DFT results

Sc3Ga2Al3P8 [Cmm2], +0.8% biaxial strain in the (001) plane by DFT-r2SCAN => lattice parameter along the a axis 7.976 Å, lattice parameter b 7.980 Å, lattice parameter c 11.38 Å, crystal density 2.766 g cm⁻³, mean NN distance 2.417 Å, minimum distance from Al to its nearest neighbors 2.382 Å